First-principles data

We ran PBE0-D3(BJ) on r2SCAN+rVV10 geometries on the reaction Si-H + H2O → Si-OH + H2 of one molecule with one Si-H bond in Si-rich a-SiN:H with 13 at.% H (Si$_{52}$N$_{56}$H$_{16}$ model) (minimum over the sampled bonds of this type) (remark: the same calculation in r2SCAN+rVV10 missed its lab check on reaction energies; the glass is a bond-switching model) and found that its reaction energy (relative to the gas-phase molecule and pristine glass, by-product in the gas phase, negative if exothermic) is -1.21 eV.
When the etch step (*O)3SiF + HF(g) → (*O)2SiF2 + *OH (HF breaking the Si-O back bond) on hydroxylated α-cristobalite SiO$_{2}$(101) surface with a single-silanol density of 4.9 OH/nm² (A = 1.63 nm² per surface cell) is calculated with transition-state theory on ωB97M-V//r2SCAN+rVV10 with a CCSD(T) cluster correction (remark: r2SCAN+rVV10 missed its lab check on barriers), the log10 of the rate of passing over the activation barrier in s⁻¹ per available site, gas reactant at 1 Torr, 25 °C is -15.9, the log10 of the rate of passing over the activation barrier in s⁻¹ per available site, gas reactant at 1 Torr, 250 °C is -8.0, the log10 of the rate of passing over the activation barrier in s⁻¹ per available site, gas reactant at 1 Torr, 600 °C is -3.8, the log10 k (k in s⁻¹) at 25 °C, starting from the adsorbed state is -15.4, the log10 k (k in s⁻¹) at 250 °C, starting from the adsorbed state is -3.5 and the log10 k (k in s⁻¹) at 600 °C, starting from the adsorbed state is 2.7.
When the gas-phase EI fragmentation RhCl2(NH2) + e⁻ → [RhCl(NH2)]⁺ + Cl + 2e⁻ is calculated with r2SCAN-D4//ωB97X-D3(BJ) (remark: not checked against measurements; a ground state's spin is unsure), the 0 K thermochemical limit for the reaction is 11.61 eV.
We ran ωB97M-V//ωB97X-D3(BJ) on the gas-phase dissociative electron attachment e⁻ + SnMeI2 → SnMeI⁻ + I (remark: not checked against measurements) and found that its 0 K thermochemical limit for the reaction is -0.04 eV.
When the reaction [C2H3O2]* + MoCl5 → Cl* + [C2H3O2]MoCl4* at a full inhibitor layer of acetic acid (bound by AcOH → C2H3O2* + ½ H2; 6.7 per nm²), less one molecule per cell, on bare Cu(111) (1.48 nm² cell) is calculated with optB88-vdW//r2SCAN+rVV10 (remark: not checked against measurements; from a constrained structure, not a true saddle; the top may be a constrained point on the way into the layer), the E$_{TS}$ relative to the separated reactants is -0.76 eV.
We ran CCSD(T)//PBE0-D3(BJ) on the gas-phase reaction SnCl4 + NH3 → SnCl3(NH2) + HCl (remark: not checked against measurements; the saddle lies below the separated products; the barrier from the reactants' complex may be much higher) and found that its H$_{TS}$ − ΣH(separated reactants) at 298 K, one step is 62.3 kJ/mol.
We ran PBEsol on rescaled r2SCAN geometries on an O interstitial defect in W [Im-3m] (H$_{2}$O/H$_{2}$ atmosphere at 1 bar per gas, in the absence of compound formation) (remark: the same calculation in r2SCAN missed its lab check on heats of solution) and found that its log10 of the oxygen solubility (atoms per host atom) at 100 °C is -44.1, its log10 of the oxygen solubility (atoms per host atom) at 400 °C is -25.2 and its log10 of the oxygen solubility (atoms per host atom) at 800 °C is -16.3.
We ran CCSD(T)//ωB97X-D3(BJ) on the OH⁺ + AlO + 2e⁻ fragmentation channel of gas-phase AlO(OH) under electron impact (remark: not checked against measurements) and found that its 0 K thermochemical limit for the reaction is 17.78 eV.
We ran CCSD(T)//PBE0-D3(BJ) on the gas-phase reaction Ru(CO)4(thf) → Ru(CO)4 + THF (thf: tetrahydrofuran) and found that its BDE_298 is 62.9 kJ/mol.
When Te_Mo in free-standing monolayer 2H-MoTe$_{2}$ is calculated with HSE06 hybrid DFT (remark: not checked against measurements), the formation energy when neutral (from solid Te and bcc Mo) is 4.23 eV, the E$_{form}$ of the neutral defect, Mo-rich is 4.73 eV and the E$_{form}$ of the neutral defect, Te-rich is 3.23 eV.
When O-deficient orthorhombic Pca2_1 Hf$_{0.5}$Zr$_{0.5}$O$_{2}$ with uncompensated vacancies on 3.12% of the O sites (all stresses relaxed to zero, one SQS model Hf$_{16}$Zr$_{16}$O$_{62}$, homogeneous (not domain-wall) switching with polar and spacer layers swapped) is calculated with HSE06 on r2SCAN+rVV10 geometries, the calculated energy band gap (at the transition state) is 2.02 eV.
When BMe3 adsorbed on bare Ru(0001) (non-dissociative adsorption, θ = 0.99 nm⁻²) is calculated with r2SCAN+rVV10, the net charge of the adsorbed species by Bader partitioning is -0.29 e and the change in work function on adsorption (ΔΦ) is -0.85 eV.
When interstitial H next to interstitial H in monoclinic HfO2 [P21/c] (net spin 1 μB at charge -1 and 0 μB at charge -2, in a metastable form at charge -1) is calculated with DD-r2SCAN (remark: one charge is never the lowest (negative U); it has rearranged away from the named sites; the pair isn't bound at some charges), the mass-weighted displacement ΔQ between charge states -1 and -2 is 3.68 amu^½ Å and the largest single-atom relaxation between charge states -1 and -2 is 0.53 Å.
When WF$_{6}$* on diamond(100)-2×1 with singly H-terminated dimer atoms (non-dissociative adsorption, θ = 0.99 nm⁻²) is calculated with r2SCAN+rVV10 (remark: not checked against measurements; the gap nearly closes, so it's sensitive to the cell and method), the E$_{ads}$ (negative for stable adsorption) is -0.31 eV.
When tantalum-on-silicon-site plus silicon monovacancy pair in TaSi$_{2}$ [P6$_{2}$22] is calculated with r2SCAN + transition-state theory with r2SCAN vibrations (remark: this method missed its lab check on diffusion in compounds), the log10 of the defect diffusion coefficient along the c axis in cm²/s at 300 °C is -16.9.
We ran DFT-LDA on wurtzite AlN doped with 25% Sc on the cation sites (film orientation (0001), +1% biaxial strain, single quasi-random Al$_{36}$Sc$_{12}$N$_{48}$ supercell, mono-domain) (remark: not checked against measurements) and found that its elastic modulus C11 is 319 GPa, its elastic modulus C12 is 149 GPa, its elastic modulus C13 is 135 GPa, its elastic modulus C33 is 203 GPa and its elastic modulus C44 is 111 GPa.
We ran RPBE//r2SCAN+rVV10 on bis(cyclopentadienyl)ruthenium adsorbed on clean C54-TiSi$_{2}$(001) (slab cell with a surface area of 1.57 nm²) (remark: not checked against measurements; includes a rearrangement of the surface; the adsorbed molecule has a nearly broken bond; the slab has a lower form) and found that its non-dissociative adsorption energy (negative if bound) is -0.40 eV.
We ran PBE0-D3(BJ) on gaseous Mo(OH)5 and found that its shortest Mo-O distance, centre to ligand is 1.844 Å, its longest center-to-ligand Mo-O distance is 1.900 Å, its q$_{IAO}$ of the central Mo is 1.84 e and its q$_{Bader}$(Mo), central atom is 2.62 e.
When the titanium–iridium neutral-atom pair in isolation (lowest-lying state found, measured from the free-atom dissociation limit) is calculated with scalar-relativistic MP2 (remark: not checked against measurements; lacks spin-orbit coupling, which matters here; far from CCSD(T), as second order isn't enough), the two-body interaction energy at 1.3 Å separation is 20.28 eV, the two-body interaction energy at 1.4 Å separation is 7.406 eV, the two-body interaction energy at 1.5 Å separation is -0.373 eV, the two-body interaction energy at 1.6 Å separation is -4.885 eV and the two-body interaction energy at 1.8 Å separation is -8.373 eV.
When the gas-phase reaction SnCl → Sn + Cl is calculated with a collision-limit estimate on PBE0-D3(BJ) (remark: not checked against measurements; spin-orbit coupling is treated only roughly), the upper-bound log10 k(p→∞) at 200 °C, with k in s⁻¹ is -26.3, the upper-bound log10 k(p→∞) at 300 °C, with k in s⁻¹ is -19.3 and the upper-bound log10 k(p→∞) at 400 °C, with k in s⁻¹ is -14.3.
We ran DD-PBE0 on HSE06 geometries on a vacant Hf site in ordered Hf$_{0.5}$Zr$_{0.5}$O$_{2}$ [Pc] (polar orthorhombic phase, Hf and Zr in alternate (001) planes, charge -1, spin 1/2, about C1 symmetry, nucleus: Zr with 7 O at 2.05 to 2.33 Å, 4.18 Å from the atom with the most spin) (remark: the state is in doubt; the isotropic part is numerically unsure by about 3 MHz; the isotropic part lacks core polarization) and found that its ⁹¹Zr isotropic hyperfine coupling constant is -0.83 MHz.
We ran RPBE//r2SCAN+rVV10 on the ligand transfer O* + NbF5 → O-NbF4* + F*, which hands F to a top Al atom (originally bonded to 3 O) on bare a-Al$_{2}$O$_{3}$ slab (A = 1.11 nm² per surface cell) (remark: not checked against measurements; a higher saddle may lie on the way; one patch of a glass that a learned potential made) and found that its transition state energy with respect to the separated reactants is -1.41 eV and its E$_{a}$,rev is -0.10 eV.
We ran r2SCAN meta-GGA on an O atom (bonded to 2 In and 1 Ga; 3.05 Å from the defect) at interstitial H (charge -1; as H on metal; nearest metals Zn at 1.6 Å, In at 2.0 Å, In at 3.3 Å, Ga at 3.4 Å and In at 3.6 Å) in amorphous In-Ga-Zn oxide (In:Ga:Zn = 2:2:1) (remark: such values missed their lab check; a learned potential made the glass; usually not the lowest form at this charge; includes a lasting rearrangement of the glass) and found that its ¹⁷O C_Q is 6.03 MHz and its electric-field-gradient (EFG) asymmetry η is 0.34.
When wurtzite AlN with La on 16.7% of the cation sites, with the dopants filling whole columns along c (stress-free, Al40La8N48 cell) is calculated with r2SCAN+rVV10, the average effective coordination number of Al is 3.9, the average first-shell bond length of Al is 1.910 Å, the average effective coordination number of La is 4.5, the average first-shell bond length of La is 2.400 Å, the average effective coordination number of N is 3.4 and the average first-shell bond length of N is 1.915 Å.